With hybrid DFT (HSE06), we obtain for hydrogen substituting for oxygen (H_O) in amorphous InGaZnO4 generated with a cooling rate of 270 K/ps (mean over 4 sites with 1 In + 1 Ga + 2 Zn around the site) (remark: a learned potential made the glass; not checked against measurements; the RPA puts such levels lower in energy; leaves out sites that trap nothing; some of its traps are shallow in r2SCAN, and may ionise in a larger cell) a transition level below conduction band (+1/-1, after any downhill hop at each charge) of -0.83 eV.